DFT results

N interstitial near the SiO₂/Si₃N₄ interface, 1.2 Å from interface 1 in a-SiO₂, bonded to 1 N for q = +3 and to 3 Si for q = -3 by r2SCAN (remark: one site in one model; one charge is only metastable; its rebonding leaves an atom further out short of a bond; the defect moves or rebonds away from this site; not converged with the cell's size; its depth differs with its charge; the same calculation in HSE06 missed its lab check) -> transition level above valence band of amorphous Si3N4 (+2/+1) -0.22 eV
amorphous Ga-Zn oxide (Ga:Zn = 1:1), Zn atom (bonded to 4 O; 3.22 Å from the defect) at an O vacancy (charge 0; the missing O was bonded to 3 Ga; nearest metals Ga at 1.5 Å, Ga at 1.9 Å, Ga at 2.1 Å, Zn at 3.2 Å and Zn at 3.6 Å) by LAK on r2SCAN geometries (remark: such values missed their lab check; a learned potential made the glass; includes a lasting rearrangement of the glass; the sign means little, as η is near 1) -> quadrupole coupling C_Q of ⁶⁷Zn 26.4 MHz